Calculated properties

compound & system & functional & remark & Rice-Wang change in the work of separation per solute atom (negative if embrittling) (solute on the Ta fracture surface) [eV] & change in the work of separation per area (solute on the Ta fracture surface) [J/m²] \\
\hline
interstitial O at the coincidence interface of B20 CoSi(001) with bcc Ta(110) & one impurity atom per 1.15 nm², near-coincidence match of 6:15 surface cells, in-plane rotation 1°, misfit accommodated by straining the tantalum 2.7% and -3.2% & r2SCAN & this method missed its lab check; an idealized interface, with no sites tried inside the Ta; may not be fully relaxed; the host has moments that may be an artifact; the interface was relaxed in a higher electronic state; the conductor would break within itself first & -1.29 & -0.18 \\